Crystal; Case; Theory; Remark; Result
amorphous InGaZnO4 of low density (5.53 g/cm³); "Zn atom (bonded to 4 O; 3.54 Å from the defect) at an O vacancy holding two H (charge +2; as one H on metal and a hydroxyl; the missing O was bonded to 4 In; nearest metals In at 2.3 Å, In at 2.3 Å, In at 2.3 Å, In at 2.6 Å and Ga at 3.6 Å)"; LAK on r²SCAN geometries; "such values missed their lab check; a learned potential made the glass"; quadrupole coupling C_Q of ⁶⁷Zn 26.3 MHz
non-crystalline In–Ga–Zn oxide with [In]:[Ga]:[Zn] = 1:3:6; "Zn atom (bonded to 3 O; to 4 O without the defect; 1.72 Å from the defect) at an O vacancy (charge 0; the missing O was bonded to 1 In, 1 Ga and 2 Zn; nearest metals Ga at 1.7 Å, Zn at 1.7 Å, Zn at 1.9 Å, In at 2.8 Å and Ga at 3.5 Å)"; LAK on r²SCAN geometries; "such values missed their lab check; a learned potential made the glass"; quadrupole coupling C_Q of ⁶⁷Zn 25.7 MHz
non-crystalline In–Ga–Zn oxide with [In]:[Ga]:[Zn] = 1:4:1; "Zn atom (bonded to 4 O; 3.34 Å from the defect) at an O vacancy (charge 0; the missing O was bonded to 3 Ga; nearest metals Ga at 1.6 Å, Ga at 1.7 Å, Ga at 2.4 Å, Ga at 2.8 Å and Ga at 3.2 Å)"; LAK on r²SCAN geometries; "such values missed their lab check; a learned potential made the glass"; quadrupole coupling C_Q of ⁶⁷Zn 18.6 MHz
amorphous In-Zn-O with In:Zn = 1:3; Zn atom (bonded to 4 O at 1.97 to 2.06 Å), defect-free, quenched sample 4; r2SCAN meta-GGA; "such values missed their lab check; a learned potential made the glass"; "quadrupole coupling C_Q of ⁶⁷Zn 35.6 MHz; field-gradient asymmetry η 0.21"
amorphous In-Ga-Zn oxide (In:Ga:Zn = 1:1:4); "Zn atom (bonded to 5 O; 3.85 Å from the defect) at interstitial H (charge +1; as a hydroxyl; nearest metals Ga at 2.5 Å, Zn at 2.5 Å, Zn at 2.6 Å, Zn at 2.7 Å and In at 2.8 Å)"; HSE06 on r²SCAN geometries; "such values missed their lab check; a learned potential made the glass"; quadrupole coupling C_Q of ⁶⁷Zn 29.8 MHz
amorphous In-Ga-Zn oxide (In:Ga:Zn = 1:1:2); "Zn atom (bonded to 4 O; 3.55 Å from the defect) at interstitial H (charge +1; as a hydroxyl; nearest metals Zn at 2.4 Å, Zn at 2.6 Å, Zn at 2.9 Å, In at 2.9 Å and In at 3.4 Å)"; r2SCAN meta-GGA; "such values missed their lab check; a learned potential made the glass"; "quadrupole coupling C_Q of ⁶⁷Zn 28.0 MHz; field-gradient asymmetry η 0.27"
non-crystalline In–Ga–Zn oxide with [In]:[Ga]:[Zn] = 2:1:1; "Zn atom (bonded to 5 O; 2.65 Å from the defect) at an O vacancy holding one H (charge -1; as H on metal; the missing O was bonded to 2 In and 1 Ga; nearest metals In at 1.9 Å, Ga at 2.1 Å, In at 2.3 Å, Zn at 2.7 Å and Zn at 3.2 Å)"; LAK on r²SCAN geometries; "such values missed their lab check; a learned potential made the glass; it may ionize in a larger cell; metals trap two of the electrons, and in HSE06 such forms are almost never as stable as charge +1"; quadrupole coupling C_Q of ⁶⁷Zn -4.3 MHz
amorphous In-Zn-O with In:Zn = 1:1; Zn atom (bonded to 5 O at 1.95 to 2.20 Å), defect-free, quenched sample 2; LAK on r²SCAN geometries; "such values missed their lab check; a learned potential made the glass"; quadrupole coupling C_Q of ⁶⁷Zn 12.2 MHz